First-principles data

We ran ωB97M-V//r2SCAN+rVV10 on the reaction N-H* + benzaldehyde → N-(benzaldehyde·H)* on amorphous Si3N4 surface with 4.3 NH2 nm⁻² and 4.3 NH nm⁻² (lateral cell area: 1.16 nm²) (remark: r2SCAN+rVV10 missed its lab check on barriers; its edge-sharing tetrahedra may be unusually reactive; one patch of a glass that a learned potential made; the slab has a lower form) and found that its Ea from the adsorbed state is 1.13 eV and its transition-state energy relative to the separated reactants is 0.28 eV. When a free-standing (100) film of 6 cation layers cut from rutile (P42/mnm) GeO2 (bare) is calculated with r2SCAN+rVV10 (remark: not checked against measurements), the mean d(M–O_2c) at the surface is 1.81 Å, the mean Bader charge of 2-coordinate oxygen at the surface is -1.17 e, the mean d(M–O_3c) at the surface is 1.93 Å and the mean Bader charge of 3-coordinate oxygen at the surface is -1.27 e. When the reaction SiH3Cl* → SiH2Cl* + H* on Mo(110) is calculated with rev-vdW-DF2 (remark: not checked against measurements), the energy of reaction with all species adsorbed separately is -0.40 eV. When the complex of two aluminum atoms replacing two iridium atoms in Ir (#225) (108-site cell, d_pair = 2.82 Å, site-to-site distance 2.72 Å, 4 host neighbors in common) is calculated with DFT-r2SCAN (remark: this method missed its lab check on indium's pairs in Cu and Ag), the binding energy (positive for attraction) is -0.162 eV. We ran r2SCAN with semicore states on an O atom (bonded to 2 In and 1 Ga at 1.94 to 2.20 Å) in In-Ga-Zn oxide (amorphous, 2:2:1 metal atomic ratio) (quenched structure 8, no defects) (remark: such values missed their lab check; a learned potential made the glass) and found that its nuclear quadrupole coupling constant C_Q of ¹⁷O is 4.53 MHz. We ran HSE06 (partly with r2SCAN force constants) + T-matrix on antimony incorporated on the boron sublattice in zinc-blende BP (#216) (neutral charge state) (remark: not checked against measurements; rough, as its electronic state depends on the k-points) and found that its ν_res for phonon scattering is 2.3 THz. When InGaZnO4 (space group R3m) doped with 3.1×10²¹ cm⁻³ La on 25% of the Zn sites (host crystal with unmixed Ga and Zn layers at its undoped r2SCAN lattice constants, regularly spaced neutral dopants, without spin-orbit effects) is calculated with LAK on r2SCAN geometries (remark: the same calculation in HSE06 missed its lab check), the calculated Eg(charged) − Eg(neutral) for the undoped host with as many extra electrons in jellium is 0.034 eV, the increase in the absorption threshold energy on adding the same number of electrons to the undoped host in jellium is 2.003 eV, the electron effective mass from the plasma frequency (undoped host in jellium, same n) is 0.644 m_0 and the bare plasma energy of the jellium-doped host at the same electron density is 2.56 eV. We ran transition-state theory on r2SCAN+rVV10 (no better than guessing on published processes) on the initial uptake of MoCl5 after the inhibitor (dimethylamino)trimethylsilane (100 Pa; a layer with a one-molecule gap in each cell wherever it stays) on clean (110) surface of molybdenum in comparison with amorphous TiO2 bearing 4.1 OH per square nanometer (precursor pressure of 10 Pa) (remark: this method missed its lab check on sticking probabilities; first steps on ideal surfaces, not a film's selectivity; one patch of a glass that a learned potential made; this approach missed its lab check on selectivity; uptake on Mo(110) may be too high; uptake on TiO2 is rough) and found that its base-10 logarithm of the uptake rate on Mo(110) relative to TiO2 at 250 °C is 0.0, its base-10 logarithm of the uptake rate on Mo(110) relative to TiO2 at 400 °C is 0.2 and its base-10 logarithm of the uptake rate on Mo(110) relative to TiO2 at 550 °C is 0.8.